second transition state in the aqueous cleavage of the Ge-O bond of Ge(GeH3)(OH)2-OGeH3 (a cluster model of germanium's native oxide) by HF2⁻, 3 further explicit waters, etchant at 1 mol/L, associative path; at this point: Ge-O breaks and H transfer by ωB97M-V/SMD//B3LYP-D4 => Wiberg bond order (WBO) of the germanium–oxygen bond to the leaving group 0.40, intrinsic atomic orbital (IAO) charge on the Ge center 1.35 e, intrinsic atomic orbital (IAO) charge of the departing oxygen -0.87 e
second activated complex formed as H₃PO₄ splits the germanium–oxygen bond of Ge(OH)₃-OGe(OH)₃ (a cluster mimicking GeO₂) in aqueous solution, 6 further explicit waters, etchant at 1 mol/L, associative path; at this point: H transfer by ωB97M-V/SMD//B3LYP-D4 => Wiberg bond order (WBO) of the germanium–oxygen bond to the leaving group 0.47, intrinsic atomic orbital (IAO) charge on the Ge center 1.74 e, intrinsic atomic orbital (IAO) charge of the departing oxygen -0.85 e
Int-1 of the acidic (H₃O⁺) hydrolysis of Ge–O in the GeO₂ model cluster Ge(OH)₃–OGe(OH)₃ (aqueous), 1 further explicit water, etchant at 1 mol/L, associative path; at this point: adduct by ωB97M-V/SMD//B3LYP-D4 => Wiberg bond order (WBO) of the germanium–oxygen bond to the leaving group 0.71, intrinsic atomic orbital (IAO) charge on the Ge center 1.76 e, intrinsic atomic orbital (IAO) charge of the departing oxygen -0.94 e
the second intermediate in the aqueous cleavage of the Ge-O bond of Ge(OGeH3)2(OH)-OGeH3 (a cluster model of GeO2) by HF2⁻, 3 further explicit waters, etchant at 1 mol/L, associative path; at this point: adduct by ωB97M-V/SMD//B3LYP-D4 => Wiberg bond order (WBO) of the germanium–oxygen bond to the leaving group 0.43, intrinsic atomic orbital (IAO) charge on the Ge center 1.73 e, intrinsic atomic orbital (IAO) charge of the departing oxygen -0.79 e, Wiberg bond index of the newly formed Ge–F bond 0.47